Computed values

Task: estimate the harmonic transition-state theory on RPBE//rev-vdW-DF2 result for the reaction MoO2Br2* → MoOBr2* + O* on Mo(110) precovered with 10.7 H per nm² (1.12 nm² cell) (remark: the layer rearranges into a higher form than its reference, and a lower one may exist; may be too fast, as any rise to the separated fragments isn't counted).
Answer: log10 of the reaction probability per collision from the gas (300 °C, if the layer doesn't block it) 0.0

Q: What does harmonic transition-state theory on RPBE//rev-vdW-DF2 give for the reaction Ir(EtCp)(chd)* → Ir(EtCp)* + chd* on Ir(211) precovered with 1.6 (EtCp) per nm² (1.82 nm² cell, chd: 1,3-cyclohexadiene) (remark: may be too fast, as any rise to the separated fragments isn't counted)?
A: The log10 of the reaction probability per collision from the gas (300 °C, if the layer doesn't block it) is -21.5.

Q: What does harmonic transition-state theory on optB88-vdW//rev-vdW-DF2 give for the step Al(acac)I2_ads → AlI2_ads + acac_ads on the Al/Co-terminated CoAl(110) slab (acac: acetylacetonate) (remark: the same calculation in rev-vdW-DF2 missed its lab check on barriers; the program warned about an electronic state; the barrier may be far too high, as the path may not begin at the reactant's lowest pose)?
A: The log10 of the reaction probability per collision from the gas (300 °C) is 0.0.

Q: What does harmonic transition-state theory on optB88-vdW//rev-vdW-DF2 give for the decomposition of surface-bound HCOOH to surface-bound COOH and H on Rh(111) with 6.0 coadsorbed Cl atoms per nm² (1.01 nm² cell) (remark: the same calculation in rev-vdW-DF2 missed its lab check on clean surfaces' barriers; any barrier to entering the layer is left out)?
A: The log10 of the reaction probability per collision from the gas (300 °C, if the layer doesn't block it) is -2.7.

Task: estimate the harmonic transition-state theory on optB88-vdW//rev-vdW-DF2 result for the dissociation of adsorbed CH3OH into adsorbed CH3O and H on Ru(0001) at an EtCp precoverage of 1.3 nm⁻² (1.59 nm² cell) (remark: the same calculation in rev-vdW-DF2 missed its lab check on clean surfaces' barriers; any barrier to entering the layer is left out).
Answer: log10 of the reaction probability per collision from the gas (300 °C, if the layer doesn't block it) -1.3

Task: estimate the harmonic transition-state theory on RPBE//rev-vdW-DF2 result for the reaction Si2H6* → 2 SiH3* on Si-terminated tetragonal MoSi2(112) precovered with 7.3 O per nm² (1.24 nm² cell) (remark: the layer has a lower arrangement that the search missed; the surface itself rearranges; counts from the reactant's rearranged layer; may include a further rebuilding of the surface; any barrier to entering the layer is left out; DFT didn't follow the whole path).
Answer: log10 of the reaction probability per collision from the gas (300 °C, if the layer doesn't block it) -10.7

Task: estimate the harmonic transition-state theory on optB88-vdW//rev-vdW-DF2 result for the reaction Al(CH3CH(CH2)CH3)3* → Al(CH3CH(CH2)CH3)2* + CH3CH(CH2)CH3* on Al-terminated θ-CuAl2(001) precovered with 2.7 CH3CH(CH2)CH3 per nm² (1.83 nm² cell) (remark: the same calculation in rev-vdW-DF2 missed its lab check on clean surfaces' barriers; the layer rearranges into a higher form than its reference, and a lower one may exist; the search may have missed a lower arrangement of the layer; no saddle, as the path falls straight to the products; may be too fast, as any rise to the separated fragments isn't counted).
Answer: log10 of the reaction probability per collision from the gas (300 °C, if the layer doesn't block it) 0.0